Simulation summary

## tetragonal TiIrCoAl [P4mm], (110) face, 6.4 Å thick film
SG4 results
remark: doubtful: it includes the strain energy of another functional's geometry
surface energy: 2.10 J m-2

## Ag7Al3 [Pmm2], (110) surface, 4.7 Å film
HSE06 results
remark: doubtful: it includes the strain energy of another functional's geometry
surface energy: 0.71 J m-2

## tetragonal K2MnI5 [I4mm], (100) face, 4.2 Å thick film
vdW-DF results
remark: doubtful: it includes the strain energy of another functional's geometry
surface energy: 0.18 J m-2

## Y4HfRh5 [P4/mmm], (110) surface, 4.7 Å film
r2SCAN+D3(BJ) results
surface energy: 1.57 J m-2

## tetragonal SrPdAuSn2 [P4/nmm], (100) face, 9.3 Å thick film
rMS-RPBEl results
remark: doubtful: it includes the strain energy of another functional's geometry
surface energy: 0.69 J m-2

## tetragonal Ca2RhN2 [I4/mmm], (001) face, 6.1 Å thick film
HSEsol results
remark: doubtful: it includes the strain energy of another functional's geometry
surface energy: 0.93 J m-2

## monoclinic BaLa2SnO6 [P21/c], (001) face, 13.1 Å thick film
r2SCAN results
surface energy: 1.27 J m-2

## hexagonal RbMo3Se3 [P63/m], (0001) face, 8.9 Å thick film
PET-MAD-S 1.6 (machine-learned potential) results
surface energy: 0.91 J m-2